Calculated properties

## InAl4N2As3 [I-4m2]
PBEsol results
formation energy: -0.4 eV/atom